Calculated properties

TiSnO4 in C2 was studied in PBEsol, where its harmonic average of the effective mass of holes over crystal directions equals 1.361 m0.
BAl2P2As in Imm2 was studied in r2SCAN, where its harmonic average of the effective mass of holes over crystal directions equals 0.285 m0.
Within r2SCAN, HfSn3O8 in I-42m (at 5 GPa) is found to have a harmonic average of the effective mass of holes over crystal directions of 1.542 m0.
Within PBEsol, RuFeS4 in P2/m is found to have a harmonic average of the effective mass of holes over crystal directions of 0.846 m0, a Voigt–Reuss–Hill shear modulus of 122.9 GPa, an E_VRH of 298.9 GPa, a polycrystalline Poisson's ratio ν (Hill average) of 0.216 and a polycrystalline P-wave velocity of 7.772 km s⁻¹.
Within LDA, Y2ScInN4 in R3m is found to have a harmonic average of the effective mass of holes over crystal directions of 0.426 m0.
Within PBE+D3(BJ), Sn2S3Se in P3m1 is found to have a harmonic average of the effective mass of holes over crystal directions of 0.558 m0.
Within rVV10, Sn2Ge2SSe3 in Pm (+1.5% shear deformation between [001] and [100]) is found to have a harmonic average of the effective mass of holes over crystal directions of 0.697 m0, a ΔE vs. the undeformed cell of 0.258 meV/atom and a shear stress component of 0.207 GPa.
Within PBEsol, Pb2SnTiO6 in P4mm is found to have a harmonic average of the effective mass of holes over crystal directions of 0.656 m0.
Within LDA, AlB3N4 in Imm2 (remark: doubtful) is found to have a harmonic average of the effective mass of holes over crystal directions of 1.121 m0.
Pb2HfTiO6 in P4/mmm was studied in LDA+U, where its harmonic average of the effective mass of holes over crystal directions equals 0.430 m0.
Within PBE+D3(BJ), Al8Te4Se3S in P3m1 (lattice fixed to that of Ga8Te4Se3S) is found to have a harmonic average of the effective mass of holes over crystal directions of 0.287 m0.
Within PBEsol, rhombohedral perovskite lanthanum aluminate (ε_[11-20] = +1.5%, uniaxial) (remark: doubtful) is found to have a harmonic average of the effective mass of holes over crystal directions of 1.570 m0.